When an H atom (of a hydroxyl; nearest O at 0.973 and 1.82 Å; its O has Zn at 2.04 Å (which has 5 O), Ga at 2.10 Å (5 O), Zn at 2.15 Å (5 O)) at interstitial H (charge -1; as a hydroxyl; nearest metals Zn at 2.5 Å, Ga at 2.5 Å, Zn at 2.6 Å, Ga at 2.7 Å and Zn at 2.8 Å) in amorphous In-Ga-Zn oxide (In:Ga:Zn = 1:1:2) is calculated with DFT (r2SCAN) (remark: such values missed their lab check, which had only other elements; a learned potential made the glass; metals trap two of the electrons, and in HSE06 such forms are almost never as stable as charge +1; includes a lasting rearrangement of the glass), the quadrupolar coupling C_Q(²H) is 0.262 MHz and the ηQ is 0.03.

We ran HSE06 on r2SCAN geometries on an H atom (neighbours Zn at 1.87 Å (which has 3 O), In at 1.94 Å (5 O); nearest O at 2.64 and 2.66 Å) at an O vacancy holding one H (charge +1; as H on metal; the missing O was bonded to 2 In and 2 Zn; nearest metals Zn at 1.9 Å, In at 2.0 Å, Zn at 2.3 Å, In at 2.4 Å and Ga at 3.4 Å) in amorphous InGaZnO4 quenched at 3 K/ps (remark: such values missed their lab check, which had only other elements; a learned potential made the glass) and found that its quadrupolar coupling C_Q(²H) is 0.050 MHz and its ηQ is 0.17.

We ran HSE06 on r2SCAN geometries on an H atom (of a hydroxyl; nearest O at 0.969 and 2.82 Å; its O has Ga at 1.86 Å (which has 4 O), Zn at 2.07 Å (5 O)) at interstitial H (charge -1; as a hydroxyl; nearest metals Ga at 2.3 Å, Zn at 2.5 Å, Zn at 3.0 Å, In at 3.2 Å and Zn at 3.4 Å) in amorphous 1:3:2 indium-gallium-zinc oxide (remark: such values missed their lab check, which had only other elements; a learned potential made the glass; metals trap two of the electrons, and in HSE06 such forms are almost never as stable as charge +1) and found that its quadrupolar coupling C_Q(²H) is 0.294 MHz and its ηQ is 0.09.

We ran DFT (r2SCAN) on an H atom (neighbours Ga at 1.54 Å (which has 3 O); nearest O at 2.29 and 2.57 Å) at an O vacancy with one H 3.7 Å away (charge -1; as H on metal; the missing O was bonded to 1 In and 2 Ga; the metals nearest to the vacant site are In at 1.5 Å, In at 2.0 Å, In at 2.4 Å, In at 3.3 Å and Ga at 3.3 Å) in a-In-Ga-O (cation ratio In:Ga = 1:1) (remark: such values missed their lab check, which had only other elements; a learned potential made the glass; it may ionize in a larger cell; metals trap two of the electrons, and in HSE06 such forms are almost never as stable as charge +1) and found that its quadrupolar coupling C_Q(²H) is 0.077 MHz and its ηQ is 0.09.